First-principles data

r²SCAN gives substitutional F at the O site in a-InGaZnO with In:Ga:Zn = 2:1:3 (charge +1, as a fluoride ion, with F bonded to Zn at 2.00 Å, Zn at 2.07 Å, Zn at 2.19 Å) (remark: a learned potential made the glass) a highest harmonic LVM wavenumber of the defect in a rigid host of 344 cm-1 and a Bader charge q_Bader of that F of -0.79 e.

CCSD(T)//ωB97X-D3(BJ) gives the loss of I⁻ from MgI(OH) on gas-phase electron attachment to leave neutral Mg(OH) (remark: not checked against measurements) a thermochemical threshold E_th(0 K) of 0.49 eV.

optB88-vdW//rev-vdW-DF2 predicts that the reaction I2* → 2 I* on Al-terminated γ-TiAl(110) (remark: not checked against measurements) has a ΔE_r (each adsorbed species calculated separately) of -1.67 eV.

B2GP-PLYP-D3(BJ)//ωB97X-D3(BJ) predicts that the gas-phase dissociative electron attachment e⁻ + Mo(O)H2 → MoH2⁻ + O (remark: not checked against measurements) has a thermochemical threshold E_th(0 K) of 5.71 eV.

ωB97M-V/SMD//B3LYP-D4 with no outer waters predicts that the binding of the CHO2⁻ anion to [Co(H2O)6]²⁺ yielding [Co(CHO2)(H2O)5]⁺ + H2O in water (ligand, in any protonation state: formate) (remark: this method missed its lab check; the method's mean absolute error on like measurements is 8.1 log units) has a log K for binding at 25 °C of 6.2 and a standard Gibbs energy of reaction (Δ_rG°) at 25 °C of -35.5 kJ/mol.

optB86b-vdW on r²SCAN geometries gives diffusion of interstitial Co in titanium in P63/mmc, No. 194 (remark: not checked against measurements; a lower path may be missing; activation energies built on it missed their lab check) an E_m along [001] of 0.05 eV and an upper bound on the 3D migration barrier of 0.10 eV.

ωB97M-V//ωB97X-D3(BJ) predicts that the SiH(OH)⁻ + O dissociation channel of isolated Si(O)H(OH)⁻ (remark: not checked against measurements) has a dissociation energy at 0 K of 6.45 eV.

r²SCAN+rVV10//rev-vdW-DF2 gives adsorbed BC on the Si-terminated (011) facet of PtSi (axes chosen so that b < a < c) (remark: the same calculation in rev-vdW-DF2 missed its lab check; the surface itself rearranges) a ΔE_form with BH3, CH4 and H2 gases as the energy reference of 2.52 eV.

r²SCAN+rVV10 gives Al-doped, O-deficient anatase TiO2 (4 Al_Ti + 2 V_O in 16 f.u.) (lowest arrangement found, stress-free, space group P-1) (remark: not checked against measurements; a lower form of the anatase cell exists) an effective number of nearest neighbors around Al of 4.9, a maximum deviation of aluminum from its ideal crystallographic position of 0.32 angstrom and a maximum deviation of oxygen from its ideal crystallographic position of 1.17 angstrom.

r²SCAN predicts that Na3Hg2 in P42/mnm, No. 136 (r2SCAN structure) has a mean Fermi velocity v_F of 6.16 ×10⁵ m/s.

HSE06 on r²SCAN+rVV10 geometries predicts that polar orthorhombic (Pca21) Hf0.5Zr0.5O2 with Ti on 12.5% of the cation sites (stress-free, one quasi-random Hf14Zr14Ti4O64 cell, uniform polarization reversal with oxygen crossing the cation planes, through Pbcm) (remark: not checked against measurements) has a polarization switching barrier of 146.6 meV per formula unit.

r²SCAN+rVV10 gives a single Cu adatom on one layer of pseudomorphic Ru on Mo(110) (remark: not checked against measurements; a lower route may have been missed; the added element's arrangement is assumed) an adatom migration barrier for hopping in the second most favourable direction of 0.647 eV.

r²SCAN predicts that an O atom (bonded to 4 In; to 3 In without the defect; 2.84 Å from the defect) at interstitial H (charge -1; as H on metal; nearest metals In at 1.8 Å, In at 2.0 Å, Ga at 2.4 Å, In at 2.9 Å and In at 3.5 Å) in amorphous InGaO_x (In/Ga = 3/1) (remark: such values missed their lab check; a learned potential made the glass; usually not the lowest form at this charge; includes a lasting rearrangement of the glass; the sign means little, as η is near 1) has a ¹⁷O QCC (C_Q) of -1.45 MHz and a quadrupole asymmetry parameter η of 0.92.

r²SCAN gives diffusion of the Ru vacancy along the Σ5 (310)[001] symmetric tilt grain boundary in CsCl-type RuAl (remark: not checked against measurements) a segregation energy referenced to the identical defect in bulk RuAl (negative values favor segregation) of -0.90 eV.

HSE predicts that a-In-Zn-O (In:Zn = 2:1) containing an O_i defect (at a site where it rests at charge 0 as a peroxide ion, with O bonded to In at 2.26 Å, In at 2.31 Å, In at 2.34 Å, and O bonded to In at 2.22 Å, In at 2.33 Å, Zn at 2.47 Å) (remark: a learned potential made the glass; not checked against measurements, and a related check on crystals missed; the RPA puts such levels lower in energy; one site in one model) has a trap depth E_c − E_t (2-/0) of 0.63 eV.

r²SCAN predicts that L12 CuAu3 (remark: not checked against measurements) has a resistivity–mean free path product, constant-λ approximation of 10.3 ×10⁻¹⁶ Ω m².